DFT results

amorphous HfO2 with 6.7 OH per nm², then modified (OH replaced by Cl: 0.8 per nm²), recoil ejection of HfCl from the surface, kick along the outward normal to the group HfCl as a whole, which has 6 Hf-O bonds to the surface and whose Hf lies 2.19 Å below the highest atom, 1.19 nm² cell at 0 K, one trajectory after a recoil of 14.72 eV, the departing fragment being the kicked atoms with any ligands that hung on them, less any that have broken away; r²SCAN molecular dynamics (remark: may be off, as the trajectory didn't conserve energy well; a learned potential made the glass); rise of the departing fragment at 148.58 fs: 3.51 angstrom; rise of the departing fragment at 185.18 fs: 4.00 angstrom; rise of the departing fragment at 217.18 fs: 4.50 angstrom; rise of the departing fragment at 251.39 fs: 5.01 angstrom; rise of the departing fragment at 287.3 fs: 5.52 angstrom
diamond cubic Si in Fd-3m, interstitial Al, charge +2, 1 unpaired electron, no free-carrier scattering; r²SCAN + T-matrix and Boltzmann transport (remark: this method missed its lab check on dopants that give free carriers; leaves out scattering by the defect's spin or reorientation); lattice thermal conductivity at room temperature for a defect concentration of 1 × 10¹⁷ cm⁻³: 165 W/m-K; 300 K lattice thermal conductivity at a defect density of 1E18 cm-3: 163 W/m-K; lattice thermal conductivity (LTC) with 1 × 10^19 defects/cm^3 at room temperature: 153 W/m-K; lattice heat conductivity for 1 × 10²⁰ defects per cubic centimetre at room temperature: 109 W/m-K; 300 K lattice thermal conductivity at a defect density of 1E21 cm-3: 54.6 W/m-K
Zr at the Σ9 (111)/(-1-15)[1-10] asymmetric tilt grain boundary in fcc Cu, substituting for Cu 3.4 Å from the boundary plane, one solute atom per 1.00 nm²; r²SCAN (remark: this method missed its lab check); solute binding energy relative to a substitutional site in bulk Cu, negative if bound: -0.43 eV
initially bare Ru(0001), then modified (added O: 1.3 per nm²), recoil ejection of RuO from the surface, kick along the outward normal to the group RuO as a whole with ligands that it shared with its neighbours, which has 9 Ru-Ru and 2 O-Ru bonds to the surface and whose Ru lies 1.09 Å below the highest atom, 0.76 nm² cell at 0 K; r²SCAN+rVV10 on r²SCAN geometries (remark: the same calculation in r2SCAN missed its lab check on differences between elements' cohesive energies); frozen-geometry removal energy E_rem of neutral RuO: 10.46 eV
niobium disilicide in P6₂22, Ta diffusion via vacancies, on Nb's site, paired with a vacancy of Nb; optB86b-vdW on r²SCAN geometries (remark: not checked against measurements; an upper bound; activation energies built on it missed their lab check); migration energy for three-dimensional diffusion: 4.84 eV; maximum saddle-point energy of the dopant-moving jumps, with the lowest dopant–vacancy pair as zero: 4.73 eV
tungsten in Im3̄m, rhodium atoms randomly occupying tungsten lattice sites, 3.0 per 100 lattice sites; PBEsol; d_min(Rh–Rh): 2.87 angstrom; shortest Rh–W distance: 2.66 angstrom; d_min(W–W): 2.66 angstrom
amorphous Ga2O3, Ga atom (with a share of the trapped electrons; neighbours O at 1.88, 2.01, 2.04 and 2.34 Å; nearest metal Ga at 2.64 Å; 1.67 Å from the defect) at an O vacancy (charge 0; the missing O was bonded to 3 Ga; nearest metals Ga at 1.7 Å, Ga at 1.7 Å, Ga at 2.1 Å, Ga at 3.1 Å and Ga at 3.2 Å); HSE06 ΔSCF on r²SCAN geometries (remark: not checked against measurements; a learned potential made the glass); Ga 2p binding energy relative to the average for gallium in the defect-free film: -0.86 eV
perovskite SrZrO₃ with 1 W substituting for Zr and 1 Sr vacancy per 8 formula units, lowest arrangement found, stress-free, space group P1, pseudocubic axes a ≤ b ≤ c, single domain at 0 K and fixed strain; PBEsol (remark: the same calculation in r2SCAN+rVV10 missed its lab check; the cell is polar, so this may be a frozen ferroelectric's response); min. principal dielectric constant (static): 35.3; second-largest principal static dielectric constant: 48.8; largest principal component of the total (electronic + ionic) static dielectric tensor: 58.7
substitutional B on the Ti site in amorphous Ti₃₈B₂₅N₃₇, mean over sites; PBEsol on r²SCAN geometries (remark: not checked against measurements; a learned potential made the glass; some hops don't start from their lowest state; sites were chosen for an easy hop of the host's atom); E_m into a neighbouring V_Ti: 0.79 eV
reaction C₂H₄* + O* → CH₂CH* + OH* on the Rh(100) surface; harmonic transition-state theory on r²SCAN+rVV10//rev-vdW-DF2 (remark: the same calculation in rev-vdW-DF2 missed its lab check on barriers); base-10 logarithm of the per-site forward rate constant in s⁻¹ at 200 °C and unit coverages: 1.1; base-10 logarithm of the per-site forward rate constant in s⁻¹ at 300 °C and unit coverages: 3.0; base-10 logarithm of the per-site forward rate constant in s⁻¹ at 400 °C and unit coverages: 4.3; log10 of the reverse rate constant in s⁻¹ at 300 °C, per site at unit coverages: 0.9
hydroxylated α-cristobalite SiO₂(101) (single silanols, 4.9 OH/nm²), reaction O-H* + SiMe3(NHSiMe3) + H2O → O-SiMe3* + SiMe3(NH2) + H2O (first ligand exchange), 1.63 nm² cell; r²SCAN+rVV10; vibrational zero-point contribution to the energy barrier from the adsorbed state: 0.03 eV; ΔZPE (separated reactants → transition state): 0.16 eV; zero-point correction to the co-adsorption energy of both molecules before reaction: 0.13 eV; zero-point energy correction to the reaction energy (separated reactants to separated products): 0.01 eV
reaction CH₄* → CH₃* + H* on Al/Rh-terminated RhAl(110) precovered with 7.9 CH₃ per nm², 1.01 nm² cell; harmonic transition-state theory on RPBE//rev-vdW-DF2; base-10 logarithm of the forward reaction rate constant in s⁻¹ at 200 °C: -17.7; base-10 logarithm of the forward reaction rate constant in s⁻¹ at 300 °C: -12.9; base-10 logarithm of the forward reaction rate constant in s⁻¹ at 400 °C: -9.6; log10 of the reverse rate constant in s⁻¹ at 300 °C, per site at unit coverages: 11.3; decadic logarithm of the reactive sticking coefficient at 300 °C in the absence of blocking by the layer: -25.9
amorphous InGaZnO4 (cooled at 3 K/ps), In atom (bonded to 5 O; to 6 O without the defect; 3.65 Å from the defect) at an O vacancy with one H 2.2 Å away (charge -1; as H on metal; the missing O was bonded to 1 In, 1 Ga and 2 Zn; the metals nearest to the vacant site are Ga at 1.7 Å, Zn at 1.8 Å, Zn at 2.3 Å, In at 2.4 Å and Zn at 2.9 Å); r²SCAN (remark: such values missed their lab check, which had only other elements; a learned potential made the glass; metals trap two of the electrons, and in HSE06 such forms are almost never as stable as charge +1); C_Q(¹¹⁵In): -270 MHz; EFG tensor asymmetry: 0.39
alpha-alumina in R3̄c, Cu dopant on an Al site, net spin 1 μB at charge +1 and 2 μB at charge 0; DD-r²SCAN + one-dimensional multiphonon theory with HSE06 coupling (remark: other routes probably dominate; such values missed their lab check badly, and real capture can be far faster); direct nonradiative multiphonon hole capture cross section at room temperature, initial charge state 0: 2e-18 cm²
C diffusion along the coincidence interface of Ir(111) with TiN(001), matched at 16:11 surface cells, rotated by 4.3°, TiN strained by 3.6% and 0.3%; PBEsol (remark: the same calculation in r2SCAN missed its lab check; an idealized interface); E_seg relative to the most stable bulk Ir site (negative = bound): -2.59 eV
the reaction Al(N(CH3)2)2(iPr-amd)* → Al(N(CH3)2)(iPr-amd)* + N(CH3)2* on Al/Cu-terminated θ-CuAl2(101), iPr-amd: N,N'-diisopropylacetamidinate; optB88-vdW//rev-vdW-DF2 (remark: this method puts whole depositions too far uphill); surface reaction energy ΔE, each adsorbate in its own cell: -0.59 eV